Computed values

HSE06+D3 run on Sb2STe2 (P2/m), sheet, 2-layer stack finished: mean nearest-neighbour (NN) spacing = 2.791 angstrom, geometric thickness (center to center of the outermost atoms) = 17.76 angstrom, mean layer spacing = 10.19 angstrom
MACE-MPA-0 (machine-learned potential) run on BaAuIn3 (I4mm), (100) surface plane, slab thickness = 9.5 Å finished: surface energy = 0.52 J m-2
LAK run on Ti2TaGe2 (P4/mbm), neutral missing Ti atom, 30-atom simulation cell finished: mean density of states in a window of roughly ±0.4 eV centred on E_F = 0.492 states/eV per atom
rSCAN run on MgCd2Hg2Se5 (I-4m2), (100) surface plane, slab thickness = 8.6 Å finished: EA = 4.58 eV
DFT (PBEsol) run on BiAl3O6 (C2) finished: m_e* = 0.65 m_0
PBEsol+DMFT run on BaCo2F6 (P-31m) finished: largest local d moment surviving at long times in the paramagnet = 2.931 μB, max. instantaneous d moment = 2.942 μB
optB88-vdW run on Cu2HfSe2Te (C2/m), (110) surface plane, slab thickness = 11.5 Å (remark: doubtful: it includes the strain energy of another functional's geometry) finished: surface energy = 0.64 J m-2
DFT (PBEsol) run on TiPdIn (P-62m) finished: mean atomic volume = 16.9 Å³/atom
HISS run on Rh5Ge2Si (Pbam), (100) surface plane, slab thickness = 10.7 Å (remark: doubtful: it includes the strain energy of another functional's geometry) finished: surface energy = 1.91 J m-2
hybrid DFT (HSE06) run on KGaH2 (Cmcm) finished: calculated minimum direct band gap = 1.861 eV
DFT (r2SCAN) run on Pb2HfRuO6 (I4/m), neutral missing Pb atom, 30-atom simulation cell finished: mean outward NN displacement Δr around the defect = 0.050 angstrom, max. displacement of host atoms = 0.168 angstrom
rVV10 run on Ta3CSe3 (R-3) finished: mean density of states in a window of roughly ±0.4 eV centred on E_F = 0.435 states/eV per atom, G_H = 31.95 GPa, VRH Young's modulus = 82.10 GPa, elastic constant C11 = 183.0 GPa, elastic constant C12 = 51.62 GPa, elastic constant C13 = 25.12 GPa
DFT (PBEsol) run on BiInS3 (Pnma) (remark: without LO-TO splitting) finished: top zone-centre optical mode = 313 1/cm
DFT (PBEsol) run on Li3NbO4 (Pmn21), (010) surface, 11.2 Å film finished: VBM depth below vacuum = 6.37 eV
PET-OMAD-S (machine-learned potential) run on InSbSe2 (R-3m) finished: lowest zone-center optical phonon frequency (negative if imaginary) = 64.48 1/cm
r²SCAN+rVV10 run on LaOH (F-43m) finished: calculated widest DOS gap near the Fermi level E_F = 3.930 eV, calculated gap between the highest occupied and lowest unoccupied levels = 3.930 eV
DFT (PBEsol) run on GaGeSb (R-3m) finished: mean density of states in a window of roughly ±0.2 eV centred on E_F = 0.116 states/eV per atom, G_H = 30.08 GPa, VRH Young's modulus = 76.24 GPa, elastic constant C11 = 94.02 GPa, elastic constant C12 = 34.78 GPa, elastic constant C13 = 29.72 GPa
hybrid DFT (HSE06) run on MgZn3SeTe3 (Pmm2) finished: calculated widest DOS gap near the Fermi level E_F = 2.196 eV, calculated gap between the highest occupied and lowest unoccupied levels = 2.196 eV
DFT (r2SCAN) run on NaTl3Cu4Te2O12 (C2/m), Sb substituting for Cu, 1 in 8 (remark: not the ground state) finished: lattice constant a = 13.07 angstrom, lattice parameter b = 9.600 angstrom, cell parameter along the c axis = 5.320 angstrom, doped-site bond distance d_avg, averaged over the 4 nearest neighbours = 2.170 angstrom, relative variation of the volume per atom = 4.008 %
PET-OMat-S (machine-learned potential) run on BaHfP2 (R-3m) finished: mean atomic volume = 24.7 Å³/atom
r²SCAN+rVV10 run on Sc5Rh4Sn (P4/mmm), neutral Rh on the Sc site (site 3 of 3), 40-atom simulation cell finished: mean density of states in a window of roughly ±0.4 eV centred on E_F = 0.424 states/eV per atom
DFT (LDA) run on Zn2Ge3O8, (100) film, ca. 10 Å thick, in the ordered crystal's own setting, outermost Zn sites occupied by Cd finished: EA = 3.49 eV
DFT (PBEsol) run on MgIr2Sn2 (Pmmn) finished: mean density of states in a window of roughly ±0.4 eV centred on E_F = 0.409 states/eV per atom
DFT (PBEsol) run on Rh8Al7Sb (Cmmm), middle dopant–dopant configuration finished: mean density of states in a window of roughly ±0.4 eV centred on E_F = 0.348 states/eV per atom, pair binding energy (negative = bound) = -0.595 eV
optB88-vdW run on LaIr4Ge6 (I-42m), (001) surface, 8.9 Å film finished: mean density of states in a window of roughly ±0.2 eV centred on E_F = 0.435 states/eV per atom
r²SCAN+rVV10 run on In4NP2As (Pm), As-site Si, 1/4 substitution finished: calculated gap between the highest occupied and lowest unoccupied levels = 0.000 eV
hybrid DFT (HSE06) run on Bi2Si3O9 (P63/m) finished: lattice constant a = 6.870 angstrom, cell parameter along the c axis = 9.618 angstrom
MACE-MPA-0 (machine-learned potential) run on NpOSe (P4/nmm), neutral missing Se atom, 24-atom supercell, elemental reference states finished: formation enthalpy = 1.48 eV
DFT (r2SCAN) run on AcZn2VN4 (I-42m), neutral missing N atom, 32-atom supercell, elemental reference states finished: formation enthalpy = 2.57 eV
r²SCAN+D3(BJ) run on TaNb3SeS11 (Pm) finished: mean separation ⟨d⟩ between tantalum and its 8 closest neighbors = 2.550 angstrom, mean separation ⟨d⟩ between niobium and its 8 closest neighbors = 2.544 angstrom
DFT (PBEsol) run on Rh2O3(II)-type gallia, (100) surface plane, slab thickness = 14.7 Å (remark: doubtful: the cell isn't fully relaxed) finished: VBM depth below vacuum = 6.66 eV
revPBE0 run on Pb4CdSTe4 (C2/m), neutral missing Pb atom (next to 6 Te), 30-atom simulation cell (remark: doubtful: the moment doesn't fit the electron count, so bands are partly filled on this k-mesh) finished: calculated widest DOS gap near the Fermi level E_F = 1.114 eV, calculated gap between the highest occupied and lowest unoccupied levels = 0.000 eV, net spin magnetization integrated over the cell = 1.5 μB, maximum atom-resolved spin moment = 0.162 μB